With LDA, we obtain for the point defect Ca_Ba in trigonal barium disilicide (16.7% Ca doping) a N(E) within ~0.4 eV of EF of 0.319 states/eV per atom.
With r²SCAN, we obtain for a neutral Ge vacancy (site 11 of 11) in Ge11Si5 in P3m1 (48-atom cell, Si-rich) a defect formation enthalpy ΔHf of 2.79 eV.
With rVV10, we obtain for the point defect Cu_Si (6-fold site) in Zr2Ni12Si7 in No. 147 (on 1 of 14 sublattice sites) (remark: doubtful: the average over energy may be far from the value at the Fermi level itself, and can even change the other way) a N(E) within ~0.4 eV of EF of 0.569 states/eV per atom.
With r²SCAN+rVV10, we obtain for Pb substituting for Ge in MgAg2GeS4 in I-4 (1 in 5) a substitution energy E_sub of 1.07 eV.
Calculations on the (100) surface plane of VNbO4 in No. 35 (9.9-Å-thick slab) with PBEsol yield a γ_surf of 0.90 J m-2.
With sX-LDA, we obtain for the point defect Pt_Ni in TiNi2Cu in No. 123 (25% Pt doping) a N(E) within ~0.4 eV of EF of 0.380 states/eV per atom.
With PBEsol+DMFT, we obtain for the point defect Sn_Sb in CoZnSb in No. 216 (on 1 of 8 sublattice sites) a maximum long-time d-shell magnetic moment in the paramagnetic phase of 0.202 μ_B and a maximum instantaneous local moment of a d shell of 1.332 μ_B.
Calculations on As substituting for S (site 1 of 4) in Zr2TiVS8 in P-3m1 (1 in 24) with LDA (remark: doubtful: the moment doesn't fit the electron count, so bands are partly filled on this k-mesh) yield a calculated highest occupied to lowest unoccupied eigenvalue gap of 0.000 eV.
With r²SCAN, we obtain for the (11-20) surface plane of MgLa2MnO6 in No. 148 (11.0-Å-thick slab) an IP of 6.04 eV.
Calculations on the point defect P_C (site 6 of 6) in GeSi3C3Sn in No. 1 (on 1 of 12 sublattice sites) with r²SCAN yield a lattice constant a of 3.358 angstrom, a unit-cell parameter b of 6.037 angstrom, a unit-cell edge length c of 11.83 angstrom, a doped-site bond distance d_avg, averaged over the 4 nearest neighbours of 2.296 angstrom and a change in average atomic volume of 3.704 %.
With WC, we obtain for MgHgSe2 in Pmn21 an enthalpy of formation of -0.77 eV atom⁻¹.
With PBEsol+U, we obtain for the point defect Br_O (site 2 of 3) in Ruddlesden–Popper Sr3Ti2O7 in No. 139 (on 1 of 14 sublattice sites) (remark: doubtful) a net μ_spin per cell of 0.122 μ_B and a maximum site-projected spin moment of 0.109 μ_B.
Calculations on CaRh2GaSi in No. 129 with MACE-MPA-0 (machine-learned potential) yield an enthalpy of formation of -0.89 eV atom⁻¹.
With AM05, we obtain for the point defect V_Al (q = 0) in Hf3RhCo2Al3 in No. 157 (calculated in a cell of 27 atoms) a N(E) within ~0.4 eV of EF of 0.654 states/eV per atom.
With r²SCAN, we obtain for a neutral Se vacancy in Mg3CdSe4 in P-43m (32-atom cell) an average outward displacement of the defect's nearest neighbors of -0.270 angstrom and a maximum host-atom displacement of 0.926 angstrom.
With PBEsol, we obtain for the (101) surface plane of MgZr3Co2 in No. 123 (8.8-Å-thick slab) a γ_surf of 1.80 J m-2.
With PBEsol, we obtain for the (11-20) surface plane of Pb2SnSTe2 in No. 164 (4.4-Å-thick slab) an E_vac − E_CBM of 3.45 eV.
With PET-OMAD-S (machine-learned potential), we obtain for Ag2SiSSe2 in No. 36 a cell volume per atom of 22.5 Å3/atom.
Calculations on the (110) surface plane of Rh2Pt3 in No. 139 (5.8-Å-thick slab) with BEEF-vdW yield a N(E) within ~0.2 eV of EF of 1.929 states/eV per atom.
With PET-OMAD-S (machine-learned potential), we obtain for Ca2Pt2In in No. 15 a cell volume per atom of 22.1 Å3/atom.
With r²SCAN+rVV10, we obtain for Ni3Cu4 in No. 160 a N(E) within ~0.4 eV of EF of 0.711 states/eV per atom, a DOS spin polarization near EF of -52.14 % and a maximum site-projected spin moment of 0.727 μ_B.
Calculations on the (311) surface of RhCo3 in Pm-3m (4.3 Å film) with BLYP yield a total magnetic moment per atom of 1.61 μ_B/atom.
With PBEsol, we obtain for the point defect Sb_As (q = 0) (site 3 of 3) in Al7As3Sb4 in No. 160 (42-atom supercell, elemental reference states) a defect formation enthalpy ΔHf of 0.50 eV.
With HSE06, we obtain for a (10-10)-cut slab of Hf6ZnSn2 (≈13-Å-thick layer with the outermost Sn substituted by Pb, indices in the ordered crystal's lattice basis) (remark: doubtful: the average over energy may be far from the value at the Fermi level itself, and can even change the other way) a N(E) within ~0.2 eV of EF of 0.683 states/eV per atom.